First-principles data

compound; space group; method; remark; result
CsClO2; Cmcm; HSE06; -; "calculated minimum vertical gap between the valence and conduction bands 4.50 eV; calculated E_g^SOC 4.16 eV"
sodium thallium uranium fluoride NaTlUF6; P-31c; HSE06; -; calculated minimum vertical gap between the valence and conduction bands 3.54 eV
cesium silver barium bromide CsAgBaBr4; P21/m; HSE06; -; "calculated minimum vertical gap between the valence and conduction bands 4.20 eV; calculated E_g^SOC 4.12 eV"
Ba2La(CO3)3F; P21/m; HSE06; -; "calculated minimum vertical gap between the valence and conduction bands 6.80 eV; calculated E_g^SOC 6.54 eV"
Fe(SeO4)F; P-1; HSE06; -; calculated minimum vertical gap between the valence and conduction bands 4.01 eV
CuCoBr4; I-4; HSE06; -; calculated minimum vertical gap between the valence and conduction bands 1.93 eV
K2SeBr2F4; I4/mmm; HSE06; -; "calculated minimum vertical gap between the valence and conduction bands 2.64 eV; calculated E_g^SOC 2.59 eV"
RbAg2AsCl8; P-1; HSE06; -; "calculated minimum vertical gap between the valence and conduction bands 0.37 eV; calculated E_g^SOC 0.16 eV; calculated smallest same-k valence-to-conduction gap with SOC 0.37 eV"
cesium cerium protactinium selenide Cs2Ce2PaSe6; C2/m; HSE06; -; calculated minimum vertical gap between the valence and conduction bands 2.13 eV
C6H9N3O5S; Cc; r2SCAN+rVV10; -; calculated minimum vertical gap between the valence and conduction bands 4.14 eV
Cm(CO3)F; P-62m; HSE06; -; "calculated minimum vertical gap between the valence and conduction bands 6.51 eV; calculated E_g^SOC 5.86 eV"
TbBi2O4Cl; P4/mmm; HSE06; 4f levels left out; "calculated minimum vertical gap between the valence and conduction bands 2.76 eV; calculated E_g^SOC 2.23 eV; calculated smallest same-k valence-to-conduction gap with SOC 2.62 eV"
indium gallium molybdenum oxide InGaMoO6; P42nm; HSE06; -; "calculated minimum vertical gap between the valence and conduction bands 2.43 eV; calculated E_g^SOC 2.43 eV"
C14H16MgN2O12; P-1; HSE06; -; "calculated minimum vertical gap between the valence and conduction bands 3.81 eV; calculated E_g^SOC 3.77 eV"
HoInSnCl6; P312; HSE06; 4f levels left out; "calculated minimum vertical gap between the valence and conduction bands 4.08 eV; calculated E_g^SOC 3.88 eV; calculated smallest same-k valence-to-conduction gap with SOC 4.02 eV"
PbNb(PO4)2; C2/m; r2SCAN; -; "calculated minimum vertical gap between the valence and conduction bands 0.99 eV; calculated E_g^SOC 0.92 eV"
potassium yttrium zinc telluride KYZnTe3; Cmcm; HSE06; -; "calculated minimum vertical gap between the valence and conduction bands 2.13 eV; calculated E_g^SOC 1.82 eV; calculated smallest same-k valence-to-conduction gap with SOC 1.88 eV"
CsMnSbS3; Cmcm; HSE06; -; "calculated minimum vertical gap between the valence and conduction bands 0.95 eV; calculated E_g^SOC 0.86 eV"
Ca4BiSbO; I4mm; HSE06; -; "calculated minimum vertical gap between the valence and conduction bands 1.80 eV; calculated E_g^SOC 1.07 eV; calculated smallest same-k valence-to-conduction gap with SOC 1.37 eV"
CsAg(NO3)2; C2/m; HSE06; -; "calculated minimum vertical gap between the valence and conduction bands 4.50 eV; calculated E_g^SOC 4.47 eV"
KMgNiAtO6; P312; HSE06; -; "calculated minimum vertical gap between the valence and conduction bands 2.43 eV; calculated E_g^SOC 2.46 eV"
Na2SbF6; P42/mnm; HSE06; -; "calculated minimum vertical gap between the valence and conduction bands 1.46 eV; calculated E_g^SOC 1.40 eV"
chromium niobium molybdenum oxide CrNbMoO6; C2/c; HSE06; -; calculated minimum vertical gap between the valence and conduction bands 1.13 eV
C14H12Br2N8O4Pd; P-1; HSE06; -; "calculated minimum vertical gap between the valence and conduction bands 2.72 eV; calculated E_g^SOC 2.66 eV"